DFT results

According to GGA-PBEsol, ordered Bi<sub>2</sub>Se<sub>0.5</sub>Te<sub>2.5</sub> (space group C2/m) has a unit-cell parameter a of 19.03 Å, a cell parameter along the b axis of 4.338 Å, a length of lattice vector c of 8.512 Å, a crystallographic density D<sub>x</sub> of 7.571 g/cm^3, a ⟨d<sub>NN</sub>⟩ of 2.957 Å and a conventional unit-cell parameter β of 104.2 degrees.
According to HISS, the (10-10) surface of Hf2ZnC (space group P63/mmc) (14.0 Å film) has a computed bandgap energy of 0.00 eV.
At the r²SCAN level, S substituting for Se (site 1 of 2) in Y8Ge3TeSe4 (space group R-3m) (1 in 8) shows a density of states within about 0.4 eV of the Fermi energy of 0.245 states/eV per atom.
According to HSE, the neutral Vac<sub>Ta</sub> defect in TaMo<sub>2</sub>CN<sub>2</sub> (space group P-6m2) (24-atom cell, from the pure elements) (remark: doubtful: it includes the strain energy of another functional's geometry) has a formation energy of 3.04 eV.
At the r²SCAN level, PtPd<sub>3</sub>Al<sub>3</sub>Ge (space group R3) shows a density of states within about 0.4 eV of the Fermi energy of 0.252 states/eV per atom.
At the r²SCAN level, the (10-11) face of V<sub>6</sub>Fe<sub>7</sub> (space group R-3m) (3.9 Å film) (remark: doubtful) shows a workfunction of 4.14 eV.
According to HSE, the (0001) face of VRu<sub>3</sub> (space group P6<sub>3</sub>/mmc) (6.3 Å film) has a computed bandgap energy of 0.00 eV.
At the DFT-LDA level, the Se<sub>C</sub> defect in Nb<sub>3</sub>Al<sub>2</sub>C (space group P4<sub>1</sub>32) (1 in 4) (remark: doubtful: it includes the strain energy of another functional's geometry) shows a substitutional energy of 1.33 eV.